Computed values

According to r2SCAN, the O12 Y4 Zr3 (21-3) surface in P-1 (Y$_2$ZrO$_6$-terminated, with Zr beneath, from the bulk band edges) has an E$_{vac}$ − E$_{CBM}$ of 1.12 eV.
At the r2SCAN level, the (11-20) face of barium carbodiimide (BaCN$_2$) in R-3c (terminated by 2 N, with Ba$_2$C$_2$ beneath, from the bulk band edges) shows an E$_{vac}$ − E$_{CBM}$ of 1.75 eV.
According to r2SCAN, the Cu1 Mg1 O4 V1 (112) surface in Cmcm (terminated by 2 O, with O beneath, from the bulk band edges) has an E$_{vac}$ − E$_{CBM}$ of 3.67 eV.
According to HSE06, the (001) surface of Nb2RuPtSn2 in I-42d (ending in half a plane of RuPt over Nb2Sn2, from the bulk band edges) has an E$_{vac}$ − E$_{CBM}$ of 3.69 eV.